| crystal | space group | case | functional | remark | result |
|---|---|---|---|---|---|
| one Hf atom on free-standing monolayer 1H-MoSe2 with O in place of one Se of the upper face | - | - | HSE06+rVV10 on r2SCAN+rVV10 geometries | the same calculation in r2SCAN+rVV10 missed its lab check; the highest hop lies on one face, not in the crossing | energy relative to the free atom (at the transition state for passing through) -2.57 eV; energy relative to an adatom on the pristine sheet (at the transition state for passing through) -0.36 eV |
| thermal ALD of Mo on Mo(110) from MoO2I2, then CO | - | doses: 10 Pa for 2 s then 100 Pa for 10 s, with 5 s purges | a mean-field microkinetic model on RPBE//rev-vdW-DF2 (worse than guessing on published processes) | this model missed its lab check; saturation is unsure, as dense layers rebuild the surface; no growth of Mo; that may be false, as this functional puts deposition too far uphill | net Mo growth per cycle (300 °C) 0.00 atoms/nm² |
| otherwise H-covered 3C-SiC(001)-2×1 | - | reaction C2H4(g) → C2H4* (addition to dangling bonds; one C atom bonds to the bare site) at a bare Si atom, a neighbouring Si bears H, 1.52 nm² cell | HSE06-D3(BJ)//r2SCAN+rVV10 | r2SCAN+rVV10 missed its lab check on barriers | activation barrier (from the adsorbed state) 0.03 eV; transition-state energy (relative to the separated reactants) -0.23 eV; reverse barrier 0.77 eV; overall barrier (largest rise from any state to a later one) 0.03 eV |
| pristine In0.5Ga0.5As(110) | - | O atom (bonded to O, and to Ga and In of the surface) of intact adsorbed O2, coverage 0.69 × 10¹⁴ cm⁻² | r2SCAN ΔSCF on r2SCAN+rVV10 geometries | not checked against measurements; the alloy is an ordered stand-in; a bond of the surface opens | initial-state part of the O 1s shift (relative to O bonded to 2 H in gaseous H2O) 1.71 eV |
| N-vacancy defect near the interface of pseudomorphically strained Al0.5Ga0.5N on GaN(0001) | - | 1.5 Å into the Al0.5Ga0.5N from interface 2, the N face, (000-1), of GaN against Al0.5Ga0.5N, at a site bonded to 2 Al + 2 Ga, Fermi level at the VBM of GaN, against N2 molecules | r2SCAN | one site in one model; not checked against measurements | formation energy (charge +3) 2.95 eV; formation energy (charge +2) 2.83 eV; formation energy (charge +1) 2.69 eV; formation energy (charge 0) 5.23 eV; formation energy (charge -1) 8.12 eV |
| HZO (HfZrO4) | Cmmm | interstitial nitrogen (N_i) | r2SCAN | this charge state isn't settled | distance from the N atom to its nearest neighbour, Zr (charge -5) 2.12 Å |
| VSi2 | P6222 | randomly placed Si vacancies, 5.8 per 100 lattice sites, or 9% of the Si sites, begun with parallel moments | PBEsol | - | rough share of the projected density of states at the Fermi level (on V) 92 %; rough share of the projected density of states at the Fermi level (on Si) 8 % |
| the product complex of the gas-phase ligand exchange RuF5 + BCl3 → RuClF4 + BCl2F | - | quartet | ωB97X-D3(BJ) | - | B-F distance (bond that the reaction forms) 1.37 Å; B-F Mayer bond order (bond that the reaction forms) 0.95 |
| GaF3(01-12), fivefold site | - | reaction Ga(dmae)2* + F* + Hdmae(g) → Ga(dmae)3* + HF(g) (dmae = 2-dimethylaminoethoxide) at a top Ga atom (originally bonded to 5 F), surface area of 2.01 nm² per cell | rev-vdW-DF2//r2SCAN+rVV10 | not checked against measurements; a state may be metastable | reaction energy of the ligand's uptake -0.12 eV |
| MoP | P-6m2 | Cl trapped at a vacancy of Mo, Cl next to 2 Mo and 6 P, including the vacancy's formation, Cl taken from HCl with release of H2, removed Mo referred to the pure element | PBEsol on rescaled r2SCAN geometries | not checked against measurements | solution energy (without zero-point energy) 5.88 eV; solution energy (with zero-point energy from r2SCAN) 5.89 eV |
| Cl substituting for Co at the Σ9 (221)[1-10] symmetric tilt grain boundary in fluorite CoSi2 | - | substituting for Co 1.4 Å from the boundary plane, one solute atom per 1.27 nm² | r2SCAN | not checked against measurements | segregation energy from a substitutional site in bulk CoSi2 (negative if bound) 0.48 eV |
| bare Pd(111) slab | - | C atom (in C2H6N; bonded to 3 H and N; one of 2 alike) of the adsorbed product of the step Ti(NMe2)4 → Ti(NMe2)3* + NMe2*, coverage 0.95 × 10¹⁴ cm⁻² | RPBE ΔSCF on r2SCAN+rVV10 geometries | not checked against measurements; the product may have lower forms | core-level C 1s binding-energy shift (relative to C bonded to 3 H and N in gaseous Ti(NMe2)4, a mean over 8 such atoms, after adding the adsorbate-free surface's work function) -0.71 eV |
| monoclinic hafnium oxide | P2_1/c | magnesium–silicon complex (MgHf–SiHf), charge -1, spin 1/2, about C1 symmetry, nucleus: O with 1 O at 2.08 Å and 3 Hf at 2.09 to 2.15 Å, 2.08 Å from the atom with the most spin | HSE06 | this charge is never the stable one | isotropic ¹⁷O hyperfine coupling a -79.8 MHz; axial ¹⁷O hyperfine coupling b (A∥ = a + 2b) -73.2 MHz; quadrupole coupling eQVzz/h of ¹⁷O -5.72 MHz; field-gradient asymmetry η 0.23; net spin on the atom (in its Voronoi cell) 0.439 electrons; net s spin on the atom (in its PAW sphere) 0.013 electrons |
| silver (Ag) | Fm-3m | isolated 1.19 nm thick (111) slab, 5 atomic layers thick, top surface covered by an ordered chlorine overlayer at 6.9 atoms nm⁻² | r2SCAN | - | relaxed interlayer spacing (layers 1 and 2 from the top) 2.342 Å; relaxed interlayer spacing (layers 2 and 3 from the top) 2.379 Å; relaxed interlayer spacing (layers 3 and 4 from the top) 2.365 Å |
| a-In–Ga–Zn–O with cation ratio In:Ga:Zn = 1:4:1 | - | O atom (bonded to 1 In and 3 Ga; 3.72 Å from the defect) at interstitial H (charge -1; as a hydroxyl; nearest metals Ga at 2.5 Å, Ga at 2.5 Å, Ga at 2.7 Å, Ga at 2.9 Å and Zn at 2.9 Å) | LAK on r2SCAN geometries | such values missed their lab check; a learned potential made the glass; metals trap two of the electrons, and in HSE06 such forms are almost never as stable as charge +1; includes a lasting rearrangement of the glass | quadrupole coupling C_Q of ¹⁷O 1.77 MHz |
| third intermediate in the aqueous cleavage of the B-N bond of B(NH2)2-NHB(NH2)2 (a cluster model of boron nitride) by acid hydrolysis with H3O⁺ | - | 3 further explicit waters, etchant at 1 mol/L, associative path; at this point: adduct | B3LYP-D4/C-PCM | - | B-N distance (bond to the leaving group) 1.492 Å; B-O distance (new bond) 1.444 Å; angle between the new bond and the bond to the leaving group 117 degrees |